Simulation summary

| Compound | Symmetry | Functional | Remark | Theoretical bandgap [eV] | expt. |
|---|---|---|---|---|---|
| Be₂SiON₂ | I4̄m2 | HSE06 hybrid DFT | - | 5.44 | - |
| Cs2BaFe12O20 | Fm-3 | r²SCAN+U | - | 2.79 | - |
| TcO₃ | Pm3̄m | HSE06 hybrid DFT | - | 0.00 | - |
| Zr₃Sb₂O₁₀ | Pc | HSE06 hybrid DFT | - | 2.80 | - |
| NiSbAs | Cc | HSE06 hybrid DFT | - | 0.79 | - |
| Ag3CuTeS | P4332 | HSE06+D3 | - | 0.76 | - |
| CaYAl₂Ta₄O₁₂ | Pmmm | r²SCANh | - | 0.00 | - |
| OsSbSe | Pbca | G0W0 with spin-orbit coupling | - | 1.15 | - |
| Sr2LaO3 | C2/m | r2SCAN meta-GGA | - | 0.00 | - |
| Mg₂SiO₄ | P4/nmm | r2SCAN meta-GGA | - | 4.04 | Mg2SiO4 (forsterite, Pnma): band gap 8.7 eV (300 K, normal-incidence specular reflectance) |
| beta-berlinite (AlPO₄) | - | DD-RSH-CAM | - | 10.87 | AlPO4 (phase not stated): optical gap 8.1 eV |
| Bi₂CrSbS₆ | P2₁/m | r2SCAN meta-GGA | - | 1.20 | - |
| Sc₂RhIr₁₁Sn₂B₂ | P4mm | HSE06 hybrid DFT | - | 0.00 | - |
| Cs2ZnOF2 | Cmcm | HSE06 hybrid DFT | - | 3.71 | - |
| YOsO₄ | P2₁ | HSE06 hybrid DFT | - | 1.98 | - |
| Al2O3 | I4/m | DD-r²SCANH | - | 8.65 | Al2O3 (phase not stated): band gap 8.7 eV |
| SnReCl₆ | P3̄1c | r²SCAN+rVV10 | - | 1.33 | - |
| SrMn₂As₂ | P3̄m1 | HSE06 hybrid DFT | - | 0.98 | - |
| CaB₂O₄(I) | - | DD-r²SCANH | - | 9.25 | - |
| MoNiSi | Pnma | r2SCAN meta-GGA | - | 0.00 | - |
| In₃C₂F | P1̄ | r2SCAN meta-GGA | - | 0.00 | - |
| Ho₂Cu₂O₅ | Pna2₁ | HSE06 hybrid DFT | 4f levels left out | 3.62 | - |
| AgZnAlO₃ | P2₁/m | r2SCAN meta-GGA | - | 1.37 | - |
| TiIn2C | P4/mmm | r2SCAN meta-GGA | - | 0.00 | - |
| AcMn₂Si₂ | I4/mmm | r2SCAN meta-GGA | - | 0.00 | - |
| MgSiO3 | P63/mmc | HSE06 hybrid DFT | - | 4.94 | MgSiO3 (enstatite, Pbca): band gap 8.8 eV (300 K, normal-incidence specular reflectance) |
| HgAuBr₃ | Cm | HSE06 hybrid DFT | - | 2.59 | - |
| Na₄WO₅ | P1̄ | HSE06 hybrid DFT | - | 5.04 | - |
| Mn₃Ni | P4/nmm | r2SCAN meta-GGA | - | 0.00 | - |
| FeSnAs | P4/nmm | r²SCAN+rVV10 | - | 0.00 | - |
| OsNbO4 | P21/c | r2SCAN meta-GGA | without spin-orbit coupling | 0.05 | - |
| B2O3 | Pbcn | GW (G0W0 from r²SCAN) | - | 12.05 | B2O3 (amorphous): optical gap 7.2 eV (UV absorption edge) |